{"formula": "Ga2IrSc", "sg": "Cmcm", "case": "under 3 GPa pressure", "xc": "DFT (PBEsol)", "average volume per atom [Å³ per atom]": 16.1}
{"formula": "Li2NaSe9", "sg": "Imm2", "xc": "DFT (r2SCAN)", "average volume per atom [Å³ per atom]": 24.6}
{"formula": "Mg3La3Sc3Cd2In", "sg": "Imm2", "xc": "DFT (r2SCAN)", "average volume per atom [Å³ per atom]": 26.7}
{"formula": "CsK3AuCl3", "sg": "Pm-3m", "case": "+3% biaxial strain in the (111) plane", "xc": "PET-OMat-S (machine-learned potential)", "average volume per atom [Å³ per atom]": 39.1}
{"formula": "GaIn3SSe3", "sg": "Cm", "case": "ε_[001] = +1%, uniaxial", "xc": "HSE06+D3(BJ)", "average volume per atom [Å³ per atom]": 26.4}
{"formula": "GaTa", "sg": "Cmcm", "xc": "DFT (r2SCAN)", "average volume per atom [Å³ per atom]": 16.2}
{"formula": "normal spinel magnesium orthostannate", "xc": "SOGGA11", "average volume per atom [Å³ per atom]": 11.6}
{"formula": "In2AlPAs2", "sg": "Cm", "xc": "hybrid DFT (HSE06)", "average volume per atom [Å³ per atom]": 25.5}